DFT results

Formula & Space group & Case & Theory & Result \\
\hline
chalcopyrite CuInSe2 & I-42d & point defect Hf(In), 1 of 8 replaced & DFT (PBEsol) & substitution energy E_sub -0.3 eV \\
tetragonal Sc4CS3 & I4/mmm & (100) facet, 5.0 Å thick film & DFT (r2SCAN) & calculated E_gap 0.0 eV \\
tetragonal NiPd2Tl & P4/mmm & - & DFT (r2SCAN) & atomic volume 16 A^3/atom \\
tetragonal ordered TiIn0.5Ga0.5 & P4/mmm & (110) facet, 6.1 Å thick film & r2SCAN-L & work function Φ 4.1 eV \\